GW (G0W0 from PBE) gives LaYSc2O6 (P3m1) a calculated smallest direct gap of 5.414 eV. DFT-LDA predicts that RbF (Fm-3m, no. 225) (same cell size and shape as CsF) has a calculated smallest direct gap of 5.042 eV. Experiment gives unstrained RbF (NaCl structure, Fm-3m) a band gap of 10.3 eV. HSE06 hybrid DFT predicts that PbCdSeTe (R3m, no. 160) (under uniaxial strain of -1.5% in the [11-20] direction) has a calculated smallest direct gap of 1.353 eV. vdW-DF predicts that SnSi$_{3}$O$_{8}$ (P2/m, no. 10) has a calculated smallest direct gap of 3.015 eV.